## Al2Cu4TiSc (P4/mmm)
r2SCAN+SOC results
near-Fermi-level density of states (DOS, window half-width ≈ 0.4 eV): 0.299 states/eV per atom

## Y4Zn3Al (Pmmm), Hf substituting for Y (next to 2 Al and 6 Zn), 1 in 16
optB88-vdW results
near-Fermi-level density of states (DOS, window half-width ≈ 0.4 eV): 0.798 states/eV per atom

## Sn3SbBi3 (P-1), neutral Sn vacancy (site 2 of 3), 28-atom cell
hybrid DFT (HSE06) results
near-Fermi-level density of states (DOS, window half-width ≈ 0.4 eV): 0.468 states/eV per atom

## γ-AlTi (P4/mmm), point defect Cr(Al), 1 in 16
DFT (r2SCAN) results
near-Fermi-level density of states (DOS, window half-width ≈ 0.4 eV): 0.821 states/eV per atom

## SnCu3 (P63/mmc)
LDA+SOC results
near-Fermi-level density of states (DOS, window half-width ≈ 0.4 eV): 0.269 states/eV per atom

## Os2W3Cr3S8 (P1)
DFT (LDA) results
near-Fermi-level density of states (DOS, window half-width ≈ 0.4 eV): 0.491 states/eV per atom

## Ni2ScP2 (P-3m1), point defect Va(Ni)^0, 30-atom cell
r2SCAN+rVV10 results
near-Fermi-level density of states (DOS, window half-width ≈ 0.4 eV): 0.694 states/eV per atom

## Ga4Mn (R-3m), point defect Si(Ga), 1 in 24
hybrid DFT (HSE06) results
near-Fermi-level density of states (DOS, window half-width ≈ 0.4 eV): 0.239 states/eV per atom
total spin moment m_s of the cell: 0.000 μ_B
largest on-site spin moment: 2.962 μ_B

## Sn2MnZr6 (P-62m), point defect Zr(Sn)^0, 27-atom cell
DFT (PBEsol) results
near-Fermi-level density of states (DOS, window half-width ≈ 0.4 eV): 1.072 states/eV per atom

## MoTiN2 (P-3m1), point defect P(N), 1 in 18
DFT (PBEsol) results
near-Fermi-level density of states (DOS, window half-width ≈ 0.4 eV): 0.388 states/eV per atom

## Pd3Pt5 (R-3m), point defect Cu(Pd), 1 in 12
DFT (r2SCAN) results
near-Fermi-level density of states (DOS, window half-width ≈ 0.4 eV): 1.470 states/eV per atom

## SnGeSe4, point defect Sb(Sn) in a sheet, 25% Sb
r2SCAN+SOC results
near-Fermi-level density of states (DOS, window half-width ≈ 0.4 eV): 0.184 states/eV per atom

## TiTa2O6 (C2/m), point defect N(O) (site 4 of 5), 8.33% N
DFT (PBEsol) results
near-Fermi-level density of states (DOS, window half-width ≈ 0.4 eV): 0.485 states/eV per atom
spin polarization near E_F: 9.01 %
total spin moment m_s of the cell: 0.751 μ_B
largest on-site spin moment: 0.323 μ_B

## ZrHf3Mg3 (P63/m)
hybrid DFT (HSE06) results
near-Fermi-level density of states (DOS, window half-width ≈ 0.4 eV): 0.662 states/eV per atom

## AlAu (Pnma), point defect Fe(Au), 25% Fe
AM05 results
near-Fermi-level density of states (DOS, window half-width ≈ 0.4 eV): 0.470 states/eV per atom
spin polarization near E_F: -44.99 %
total spin moment m_s of the cell: 1.5 μ_B
largest on-site spin moment: 1.740 μ_B

## ZnMgSrGe2 (I-4m2), point defect Va(Mg)^0, 25-atom cell
hybrid DFT (HSE06) results
near-Fermi-level density of states (DOS, window half-width ≈ 0.4 eV): 0.194 states/eV per atom

## Ta4NbV3C8 (Pmm2)
SOGGA results
near-Fermi-level density of states (DOS, window half-width ≈ 0.4 eV): 0.435 states/eV per atom

## MnCoPd2Ni6 (C2)
BEEF-vdW results
near-Fermi-level density of states (DOS, window half-width ≈ 0.4 eV): 1.200 states/eV per atom
spin polarization near E_F: -55.04 %
largest on-site spin moment: 3.364 μ_B

## SnNiPtSc (F-43m), point defect Sn(Pt)^0, 32-atom cell
BEEF-vdW results
near-Fermi-level density of states (DOS, window half-width ≈ 0.4 eV): 0.514 states/eV per atom

## InCuGe2O6 (R3)
DFT (LDA) results
near-Fermi-level density of states (DOS, window half-width ≈ 0.4 eV): 0.686 states/eV per atom

## Ge8Si5C3 (Cm)
HISS results
near-Fermi-level density of states (DOS, window half-width ≈ 0.4 eV): 0.034 states/eV per atom

## SnHfNb2S8 (P2/m), neutral Nb vacancy (site 1 of 2), 24-atom cell
r2SCAN+D3(BJ)-ATM results
remark: doubtful: the cell, or its vacuum, may be too small for this result
near-Fermi-level density of states (DOS, window half-width ≈ 0.4 eV): 0.431 states/eV per atom

## InHf2N (P63/mmc), point defect In(i)^0, 32-atom cell
DFT (r2SCAN) results
near-Fermi-level density of states (DOS, window half-width ≈ 0.4 eV): 0.333 states/eV per atom

## Pd4MgBa2Sb3 (P-4m2)
DFT (r2SCAN) results
near-Fermi-level density of states (DOS, window half-width ≈ 0.4 eV): 0.442 states/eV per atom